With PBEsol at r2SCAN's lattice, we obtain for Be replacing Al in zincblende AlAs (charge -1, Td symmetry) a Be–As separation averaged over 4 neighbours of the defect's beryllium atom (64-site supercell, single-k-point sampling) of 2.291 angstrom.

Calculations on the reaction WF6 → WF5* + F* at a full inhibitor layer of acetylacetone (enol) (bound by Hacac → C5H7O2* + ½ H2; 3.4 per nm²), less one molecule per cell, on bare TiN(100) (1.78 nm² cell, gas at 10 Pa) with transition-state theory on optB88-vdW//r2SCAN+rVV10 (remark: not checked against measurements; from a constrained structure, not a true saddle; its electronic state is in doubt; the adsorbed precursor is ionized, so this holds only at about one per cell; the rate leaves out the wait in a deeper state, so may be far too fast; the top may be a constrained point on the way into the layer; with estimated vibrations) yield a log10 of the net turnover frequency in s⁻¹ at 250 °C, neglecting competing reactions of 4.1, a log10 of the net turnover frequency in s⁻¹ at 400 °C, neglecting competing reactions of 4.1 and a log10 of the net turnover frequency in s⁻¹ at 550 °C, neglecting competing reactions of 3.9.

Calculations on the γ-line for a rigid shift of 1/3[11̄00] on the (0001) plane of hexagonal BeO (space group P6₃mc) (in the glide set, under 2% tensile biaxial strain in the plane) with HSE06 on r2SCAN geometries (remark: not checked against measurements) yield an unstable stacking-fault energy, relaxed only along the normal of 1465 mJ/m² and a γ-surface energy at the full slip vector, atoms relaxed only perpendicular to the slip plane of 114 mJ/m².

Calculations on the gas-phase reaction GeCl(OH)3 → GeCl(OH)2 + OH with CCSD(T)//PBE0-D3(BJ) (remark: not checked against measurements) yield an enthalpy of bond dissociation at 298 K of 435.2 kJ/mol.

With ωB97M-V//ωB97X-D3(BJ), we obtain for the gas-phase dissociation Ta(NtBu)Br3⁻ → Ta(NtBu)Br2 + Br⁻ (remark: not checked against measurements) a dissociation energy (T = 0 K) of 2.39 eV.

With optB88-vdW//rev-vdW-DF2, we obtain for the surface reaction H₂(ad) → 2 H(ad) on Mo(110) with coadsorbed cyclopentadienyl at 2.3 nm⁻² (1.75 nm² cell) (remark: the same calculation in rev-vdW-DF2 missed its lab check on clean surfaces' barriers; an adsorbed state may be short-lived) a forward activation barrier from the adsorbed reactant of 0.04 eV.

Calculations on an In atom (bonded to 5 O; 2.59 Å from the defect) at interstitial H (charge +1; as a hydroxyl; nearest metals In at 2.6 Å, In at 2.6 Å, In at 2.6 Å, In at 3.1 Å and In at 3.5 Å) in amorphous In2O3 with r²SCAN (remark: not checked against measurements; a learned potential made the glass; without the cell's charged background, about 0.2 eV higher per unit of positive charge; with the core hole its sign may differ) yield an In 1s XPS binding energy shift (initial-state approximation) referenced to the mean of all In sites in the defect-free film of 0.12 eV and an In 1s binding energy shift without final-state effects, relative to the same atom in the absence of the defect of 0.36 eV.

Calculations on gaseous Rh(EtCp)(chd) (chd: 1,3-cyclohexadiene) with PBE0-D3(BJ) yield an electric dipole moment of 0.27 D, an ε_HOMO of -5.47 eV, a calculated HOMO-LUMO gap (E_LUMO − E_HOMO) of 5.24 eV, a zero-point energy of 698.4 kJ/mol and a S° at 298 K of 474 J/(mol K).

Calculations on an O atom (bonded to 2 Ga and 1 Zn at 1.89 to 1.93 Å) in amorphous indium gallium zinc oxide with an atomic ratio of In:Ga:Zn = 2:1:1 (defect-free, quenched sample 6) with LAK on r2SCAN geometries (remark: such values missed their lab check; a learned potential made the glass) yield a C_Q(¹⁷O) of 4.57 MHz.

Calculations on a 6-layer stack of H-MoTe2 in AbA BcB CaC AbA BcB CaC stacking (sites lettered from the bottom, anions in capitals) with HSE06 on r2SCAN+rVV10 geometries (remark: not checked against measurements) yield a calculated band gap Eg of 1.23 eV.

Calculations on a rutile-based superlattice of TiO₂ and SiO₂ layered parallel to the (001) plane (1 and 3 cation planes in turn, stress-free, space group Cmmm, the ideal rutile cell's axes a ≤ b, single domain at 0 K and fixed strain) with r2SCAN+rVV10 with PBEsol's Born charges and ε∞ (remark: this method missed its lab check; undoped rutile TiO2 comes out much too soft) yield a ⟨εs⟩ of 21.7, a total (electronic + ionic) out-of-plane dielectric constant of 16.1, an a-axis static dielectric constant of 24.5, a b-axis static dielectric constant of 24.5 and a static dielectric tensor component εcc of 16.1.

With r2SCAN+rVV10, we obtain for TiF₄ on 1 ML fcc-site H preadsorbed on Ru(0001) (coverage 0.99 per nm², intact) (remark: not checked against measurements) an adsorption energy, defined as E(adsorbate/surface) − E(surface) − E(free adsorbate) of -0.33 eV.

Calculations on CH3NC adsorbed on Ni(111) with rev-vdW-DF2 yield a q_Bader(ads) of -0.26 e, a work-function difference between the surface with and without the adsorbate, one adsorbate per 0.85 nm² of -0.72 eV and an ω_max of the adsorbate (harmonic) of 3001 cm^-1.

Calculations on an O vacancy near the Al₂O₃/cation-terminated In₀.₅Ga₀.₅As(001) interface (3.3 Å into the amorphous Al2O3 from interface 2, the lower cation-terminated (001) face of In0.5Ga0.5As against Al2O3, at a site bonded to 3 Al) with HSE (remark: one site in one model; one charge is only metastable; a nearby site is lower; a lower state of another sort isn't counted; a lower structure may be missing; this method missed its lab check; includes rebonding) yield a configuration coordinate displacement ΔQ for the +2/0 transition of 12.8 amu^½ Å.

With GGA-PBEsol, we obtain for tetragonal Nb₃Si₂ (space group P4/mbm) (r2SCAN structure) a ρλ along the a axis at constant λ of 10.6 ×10⁻¹⁶ Ω m², a product of bulk resistivity and electron mean free path for current along c, with constant mean free path of 18.7 ×10⁻¹⁶ Ω m² and a ρ0λ from the directionally averaged conductivity in the constant-mean-free-path approximation of 12.3 ×10⁻¹⁶ Ω m².

Calculations on the splitting of SiH₃SiHSiH₃* into SiH₃SiH* and SiH₃* on the C54-TiSi₂(111) surface with silicon as the outermost layer with harmonic transition-state theory on r2SCAN+rVV10//rev-vdW-DF2 (remark: the same calculation in rev-vdW-DF2 missed its lab check on barriers; the saddle has no imaginary mode on a rigid slab) yield a log10 kf(200 °C) in s⁻¹ of 9.2, a log10 kf(300 °C) in s⁻¹ of 9.4, a log10 kf(400 °C) in s⁻¹ of 9.6 and a log10(k_rev/s⁻¹) at 300 °C, per site at unit coverages of 8.0.

With GGA-PBEsol, we obtain for interfacial Al in the Rh(111)/Si₃N₄(0001) coincidence interface (beta polymorph of Si₃N₄) (one solute atom per 1.56 nm², matched at 25:3 surface cells, rotated by 30°, Si3N4 strained by 2% and 2%) (remark: the same calculation in r2SCAN missed its lab check; an idealized interface, with no sites tried inside the Si3N4; includes a transfer of charge that parted faces wouldn't have) a change in ideal work of separation per segregant atom, Rice-Wang thermodynamic model, segregant on the Si₃N₄ fracture surface (negative if embrittling) of 2.14 eV.

Calculations on Si on Hf's site in monoclinic HfO2 (space group P21/c) (net spin 1 μB at charge +1 and 0 μB at charge 0) with HISS + one-dimensional multiphonon theory with HSE06 coupling (remark: the host also self-traps holes; near or past the s-wave limit, so it only shows fast capture; such values missed their lab check badly, and real capture can be far faster) yield a hole capture cross section by direct multiphonon emission at room temperature for the defect in charge state 0 of 1.2e-14 cm².

Calculations on Pt replacing Hf in monoclinic ordered Hf₀.₅Zr₀.₅O₂ (space group Pc) (net spin 1 μB at charge +1 and 0 μB at charge 0) with DD-r2SCAN yield a configuration coordinate displacement ΔQ for the +1/0 transition of 2.66 amu^½ Å and a maximum atomic displacement between charge states +1 and 0 of 0.18 angstrom.

With r²SCAN, we obtain for GaN in the sodium chloride structure with Be occupying 6.25% of the cation positions and 2.08% of the N positions left vacant to balance the charge (stress-free, one quasi-random Ga45Be3N47 cell) (remark: not checked against measurements) a unit-cell parameter a of 4.228 angstrom.

Calculations on aqueous [Ru(C5H10NO2S)(H2O)3]²⁺ (octahedral, doublet, ligand bound by 1 amine N, 1 carboxyl O and 1 thioether S; ligand, in any protonation state: L-methioninate) with B3LYP-D4/C-PCM with no outer waters yield a bond length r(O-H) at the H bearing the most positive charge of 0.973 angstrom, a zero-point energy of 620.1 kJ/mol and a CN(Ru) of 6.

Calculations on the wet chemical oxidation of the Si-Si bond of SiH(SiH₃)₂-SiH₃ (Si cluster model) with aqueous Cl₂ (3 further explicit waters, etchant at 1 mol/L, one-step oxidation) with PBE0-D3(BJ)/SMD//B3LYP-D4 (remark: this method missed its lab check; the change with temperature is unreliable) yield a log10 k (Eyring, per bond, k in s⁻¹, 80 °C, 1 M etchant) of 0.0.

Calculations on Ti replacing Co in cubic CoSi₂ (space group Fm3̄m) with PBEsol on r2SCAN geometries (remark: not checked against measurements) yield a solution energy of Ti relative to bulk Ti and bulk Co of 2.38 eV.

With HSE, we obtain for the O-site Cl dopant in a-InGaZnO₄ (3 K/ps quench) (at an O site originally bonded to Ga at 1.87 Å, Zn at 2.06 Å, In at 2.12 Å) (remark: a learned potential made the glass; not checked against measurements; one site in one model) an energy change on filling the oxygen vacancy from ½Cl₂ (charge 0 before and +1 after, Fermi level at the conduction band edge, negative if favourable) of -2.34 eV and an energy change on filling the oxygen vacancy from ½Cl₂ (charge +2 before and +1 after, Fermi level at the conduction band edge, negative if favourable) of -2.52 eV.